Computed values

crystal, symmetry, functional, elastic shear modulus [GPa], E-modulus [GPa]
antiperovskite Sc3SnC, -, r2SCAN+rVV10, 90, 213
Ti2AlGe3, Amm2, DFT-r2SCAN, 88, 213